With r²SCAN+U, we obtain for Mn6TaO12 (space group R-3) a magnetisation of 1.33 T and a spin polarisation at Fermi level of 100 %.
With r²SCAN+rVV10, we obtain for Cs3NaNp2Se6 (space group C2/m) a hole mass (along b) of 9.0 m_e and a hole mass (along a) of 17 m_e.
With r²SCAN, we obtain for Sc6InSn (space group P4/mmm) a states at the Fermi level per eV per atom of its element (Sc 3d) of 0.74, a states at the Fermi level per eV per atom of its element (In 5s) of 0.010, a states at the Fermi level per eV per atom of its element (In 5p) of 0.39, a states at the Fermi level per eV per atom of its element (Sn 5s) of 0.006 and a states at the Fermi level per eV per atom of its element (Sn 5p) of 0.24.
Calculations on CuAu6In2 (space group P42/mnm) with r²SCAN yield a mean Bader basin volume (Cu) of 12.3 Å³, a mean Bader basin volume (Au) of 19.4 Å³ and a mean Bader basin volume (In) of 15.1 Å³.
Calculations on CuMgMn3O8 (space group C2/m) with r²SCAN+U shifted to the HSE06 gap yield a theoretical onset above band gap of 0.51 eV, an onset of direct absorption at 10 per μm of 3.14 eV, a direct absorption at 589 nm of 0.00 per μm and an efficiency of an ideal solar cell 0.5 μm thick by direct absorption of 3.1 %.
With r²SCAN, we obtain for Y10Ga3Bi3 (space group P-62m) a mean Bader charge (Y) of 1.32 e, a mean Bader charge (Ga) of -2.32 e and a mean Bader charge (Bi) of -2.00 e.
Calculations on xenotime holmium(III) phosphate with r²SCAN yield a nearest neighbours (P–O) of 1.54 Å and a nearest neighbours (Ho–O) of 2.29 Å.
Calculations on Cd2Re2O7 (space group Fd-3m) with r²SCAN yield a mean Bader basin volume (Cd) of 14.8 Å³, a mean Bader basin volume (Re) of 10.1 Å³ and a mean Bader basin volume (O) of 12.0 Å³.